First-principles data

4H-CSi, Vac_C-N_C pair, most stable configuration of each charge state
functional: DFT-HSE06
remark: not checked against measurements
ΔEf (q = 0) at a hydrostatic volume change ΔV/V0 = -1.5%: -68 meV
ΔEf (q = 0) at a hydrostatic volume change ΔV/V0 = +1.5%: 55 meV
formation enthalpy change of the defect in charge state 0 with -2% equibiaxial strain in the (001) plane: -661 meV
strain-induced shift in formation energy for the lowest-energy defect orientation, uniaxial stress along [100], -1% strain, q = 0: -190 meV
strain-induced shift in formation energy for the lowest-energy defect orientation, uniaxial stress along [100], +1% strain, q = 0: -9 meV

rock-salt CTa, point defect Sn_Ta
functional: DFT-PBEsol
remark: not checked against measurements
hydrostatic strain-induced shift in formation energy at ΔV/V = -1.5%: 133 meV
hydrostatic strain-induced shift in formation energy at ΔV/V = +1.5%: -136 meV
ΔEf at -2% biaxial strain in the (001) plane: 275 meV
ΔEf at +2% biaxial strain in the (001) plane: -319 meV
ΔEf at -1% strain under uniaxial stress along [100]: 63 meV
ΔEf at +1% strain under uniaxial stress along [100]: -68 meV

bixbyite In2O3 [Ia-3], Cr on In's site, in its lowest form at each charge
functional: DFT-HSE06
remark: the supercell may bias an open shell's anisotropy; not checked against measurements
E_f(strained) − E_f(unstrained) for q = +2 at EF = E_VBM, hydrostatic ΔV/V0 = -1.5%: -112 meV
E_f(strained) − E_f(unstrained) for q = +2 at EF = E_VBM, hydrostatic ΔV/V0 = +1.5%: 99 meV
E_f(ε) − E_f(0) for charge state q = +2 with EF at the VBM, biaxial strain ε = -2% in the (001) plane, most favorable orientation: -128 meV
E_f(ε) − E_f(0) for charge state q = +2 with EF at the VBM, biaxial strain ε = +2% in the (001) plane, most favorable orientation: 120 meV
formation energy at -1% strain under [110] uniaxial stress relative to the unstrained crystal, charge state +2, energetically most favourable orientation, Fermi level at the valence band maximum: -24 meV
formation energy at +1% strain under [110] uniaxial stress relative to the unstrained crystal, charge state +2, energetically most favourable orientation, Fermi level at the valence band maximum: 4 meV

diamond cubic Si [Fd-3m, no. 227], point defect Re_i, most stable configuration of each charge state
functional: DFT-HSE06
E_f(strained) − E_f(unstrained) for q = -1 at EF = E_VBM, hydrostatic ΔV/V0 = -1.5%: -16 meV
E_f(strained) − E_f(unstrained) for q = -1 at EF = E_VBM, hydrostatic ΔV/V0 = +1.5%: 17 meV
strain-induced shift in formation energy for charge state q = -1 with EF at the valence band maximum, uniaxial stress along [110], ε = -1%: -84 meV
strain-induced shift in formation energy for charge state q = -1 with EF at the valence band maximum, uniaxial stress along [110], ε = +1%: -37 meV

face-centered cubic Rh, point defect In_Rh
functional: DFT-PBEsol
remark: this method missed its lab check
hydrostatic strain-induced shift in formation energy at ΔV/V = -1.5%: 147 meV
hydrostatic strain-induced shift in formation energy at ΔV/V = +1.5%: -144 meV
ΔEf at -2% biaxial strain in the (111) plane: 283 meV
ΔEf at +2% biaxial strain in the (111) plane: -290 meV
ΔEf at -1% strain under uniaxial stress along [100]: 36 meV
ΔEf at +1% strain under uniaxial stress along [100]: -39 meV

β-Ga2O3 [C2/m], Zn on Ga's site, in its lowest form at each charge
functional: DFT-HSE06
remark: not checked against measurements
E_f(strained) − E_f(unstrained) for q = -1 at EF = E_VBM, hydrostatic ΔV/V0 = -1.5%: 71 meV
E_f(strained) − E_f(unstrained) for q = -1 at EF = E_VBM, hydrostatic ΔV/V0 = +1.5%: -72 meV
ΔE_form (-2% biaxial strain, (001) plane, q = -1, EF at VBM): 133 meV
ΔE_form (+2% biaxial strain, (001) plane, q = -1, EF at VBM): -257 meV
strain-induced shift in formation energy for charge state q = -1 with EF at the valence band maximum, uniaxial stress along [100], ε = -1%: 16 meV
strain-induced shift in formation energy for charge state q = -1 with EF at the valence band maximum, uniaxial stress along [100], ε = +1%: -19 meV

β-Si3N4 [P63/m], interstitial O next to interstitial O, in its lowest form at each charge
functional: DFT-HSE06
remark: not checked against measurements
ΔEf (q = 0) at a hydrostatic volume change ΔV/V0 = -1.5%: 302 meV
ΔEf (q = 0) at a hydrostatic volume change ΔV/V0 = +1.5%: -309 meV
formation enthalpy change of the defect in charge state 0 with -2% equibiaxial strain in the (001) plane: 500 meV
formation enthalpy change of the defect in charge state 0 with +2% equibiaxial strain in the (001) plane: -592 meV
strain-induced shift in formation energy for the lowest-energy defect orientation, uniaxial stress along [100], -1% strain, q = 0: 12 meV
strain-induced shift in formation energy for the lowest-energy defect orientation, uniaxial stress along [100], +1% strain, q = 0: -115 meV

monoclinic HfO2 [P21/c, no. 14], point defect N_i, most stable configuration of each charge state
functional: DFT-HSE06
remark: the supercell may bias an open shell's anisotropy; not checked against measurements
E_f(strained) − E_f(unstrained) for q = +2 at EF = E_VBM, hydrostatic ΔV/V0 = -1.5%: 84 meV
E_f(strained) − E_f(unstrained) for q = +2 at EF = E_VBM, hydrostatic ΔV/V0 = +1.5%: -111 meV
ΔE_form (-2% biaxial strain, (001) plane, q = +2, EF at VBM): 167 meV
ΔE_form (+2% biaxial strain, (001) plane, q = +2, EF at VBM): -235 meV
strain-induced shift in formation energy for charge state q = +2 with EF at the valence band maximum, uniaxial stress along [100], ε = -1%: -10 meV
strain-induced shift in formation energy for charge state q = +2 with EF at the valence band maximum, uniaxial stress along [100], ε = +1%: 3 meV

khatyrkite (Al2Cu), point defect Ti_Al
functional: DFT-PBEsol
remark: not checked against measurements
hydrostatic strain-induced shift in formation energy at ΔV/V = -1.5%: -6 meV
hydrostatic strain-induced shift in formation energy at ΔV/V = +1.5%: 8 meV
ΔEf at -2% biaxial strain in the (001) plane: -13 meV
ΔEf at +2% biaxial strain in the (001) plane: 11 meV
ΔEf at -1% strain under uniaxial stress along [100]: -6 meV
ΔEf at +1% strain under uniaxial stress along [100]: 2 meV

m-O2Zr, point defect Ba_Zr, most stable configuration of each charge state
functional: DFT-HSE06
remark: not checked against measurements
E_f(strained) − E_f(unstrained) for q = -2 at EF = E_VBM, hydrostatic ΔV/V0 = -1.5%: 348 meV
E_f(strained) − E_f(unstrained) for q = -2 at EF = E_VBM, hydrostatic ΔV/V0 = +1.5%: -381 meV
ΔE_form (+2% biaxial strain, (001) plane, q = -2, EF at VBM): -818 meV
strain-induced shift in formation energy for charge state q = -2 with EF at the valence band maximum, uniaxial stress along [100], ε = -1%: 169 meV
strain-induced shift in formation energy for charge state q = -2 with EF at the valence band maximum, uniaxial stress along [100], ε = +1%: -184 meV

wurtzite GaN [P63mc, no. 186], Vac_N-Li_Ga pair, most stable configuration of each charge state
functional: DFT-HSE06
remark: not checked against measurements
E_f(strained) − E_f(unstrained) for q = -1 at EF = E_VBM, hydrostatic ΔV/V0 = -1.5%: -51 meV
E_f(strained) − E_f(unstrained) for q = -1 at EF = E_VBM, hydrostatic ΔV/V0 = +1.5%: 30 meV
ΔE_form (-2% biaxial strain, (001) plane, q = -1, EF at VBM): -306 meV
ΔE_form (+2% biaxial strain, (001) plane, q = -1, EF at VBM): -19 meV
formation energy at -1% strain under [100] uniaxial stress relative to the unstrained crystal, charge state -1, energetically most favourable orientation, Fermi level at the valence band maximum: -80 meV
formation energy at +1% strain under [100] uniaxial stress relative to the unstrained crystal, charge state -1, energetically most favourable orientation, Fermi level at the valence band maximum: -9 meV

BN [F-43m, no. 216], H_i-Vac_B pair, most stable configuration of each charge state
functional: DFT-HSE06
remark: not checked against measurements
E_f(strained) − E_f(unstrained) for q = -2 at EF = E_VBM, hydrostatic ΔV/V0 = -1.5%: 107 meV
E_f(strained) − E_f(unstrained) for q = -2 at EF = E_VBM, hydrostatic ΔV/V0 = +1.5%: -116 meV
E_f(ε) − E_f(0) for charge state q = -2 with EF at the VBM, biaxial strain ε = -2% in the (001) plane, most favorable orientation: -25 meV
E_f(ε) − E_f(0) for charge state q = -2 with EF at the VBM, biaxial strain ε = +2% in the (001) plane, most favorable orientation: -640 meV
formation energy at -1% strain under [110] uniaxial stress relative to the unstrained crystal, charge state -2, energetically most favourable orientation, Fermi level at the valence band maximum: -74 meV
formation energy at +1% strain under [110] uniaxial stress relative to the unstrained crystal, charge state -2, energetically most favourable orientation, Fermi level at the valence band maximum: -178 meV

rutile O2Sn, point defect Cu_Sn, most stable configuration of each charge state
functional: DFT-HSE06
remark: the spin is unsure; the supercell may bias an open shell's anisotropy; not checked against measurements
ΔEf (q = 0) at a hydrostatic volume change ΔV/V0 = -1.5%: -83 meV
ΔEf (q = 0) at a hydrostatic volume change ΔV/V0 = +1.5%: 73 meV
formation enthalpy change of the defect in charge state 0 with -2% equibiaxial strain in the (001) plane: -149 meV
formation enthalpy change of the defect in charge state 0 with +2% equibiaxial strain in the (001) plane: 100 meV
change in defect formation energy at -1% strain under uniaxial stress along [100], charge state 0: -14 meV
change in defect formation energy at +1% strain under uniaxial stress along [100], charge state 0: 12 meV

diamond-cubic Ge, P_Ge-P_Ge pair, most stable configuration of each charge state
functional: DFT-HSE06
remark: the pair may not be bound
E_f(strained) − E_f(unstrained) for q = +2 at EF = E_VBM, hydrostatic ΔV/V0 = -1.5%: -40 meV
E_f(strained) − E_f(unstrained) for q = +2 at EF = E_VBM, hydrostatic ΔV/V0 = +1.5%: 37 meV
E_f(ε) − E_f(0) for charge state q = +2 with EF at the VBM, biaxial strain ε = -2% in the (001) plane, most favorable orientation: 122 meV
formation energy at -1% strain under [110] uniaxial stress relative to the unstrained crystal, charge state +2, energetically most favourable orientation, Fermi level at the valence band maximum: 117 meV
formation energy at +1% strain under [110] uniaxial stress relative to the unstrained crystal, charge state +2, energetically most favourable orientation, Fermi level at the valence band maximum: 101 meV

alpha-Al2O3, Vac_Al-F_O pair, most stable configuration of each charge state
functional: DFT-HSE06
remark: the supercell may bias an open shell's anisotropy; not checked against measurements
E_f(strained) − E_f(unstrained) for q = -1 at EF = E_VBM, hydrostatic ΔV/V0 = -1.5%: 86 meV
E_f(strained) − E_f(unstrained) for q = -1 at EF = E_VBM, hydrostatic ΔV/V0 = +1.5%: -100 meV
ΔE_form (-2% biaxial strain, (001) plane, q = -1, EF at VBM): -12 meV
ΔE_form (+2% biaxial strain, (001) plane, q = -1, EF at VBM): -354 meV
formation energy at -1% strain under [100] uniaxial stress relative to the unstrained crystal, charge state -1, energetically most favourable orientation, Fermi level at the valence band maximum: -1 meV
formation energy at +1% strain under [100] uniaxial stress relative to the unstrained crystal, charge state -1, energetically most favourable orientation, Fermi level at the valence band maximum: -61 meV

MnP-type NiSi [Pnma], Rh on Ni's site
functional: DFT-PBEsol
remark: not checked against measurements
hydrostatic strain-induced shift in formation energy at ΔV/V = -1.5%: 87 meV
hydrostatic strain-induced shift in formation energy at ΔV/V = +1.5%: -81 meV
ΔEf at -2% biaxial strain in the (001) plane: 57 meV
ΔEf at +2% biaxial strain in the (001) plane: -56 meV
ΔEf at -1% strain under uniaxial stress along [100]: 28 meV
ΔEf at +1% strain under uniaxial stress along [100]: -26 meV